{"formula": "In4Al4N2AsP5", "sg": "Imm2", "xc": "mBEEF", "remark": "doubtful: it includes the strain energy of another functional's geometry", "energy of mixing from In2Al2NAs3 and In2Al2NP3 in the Amm2 structure [meV/atom]": 4.377}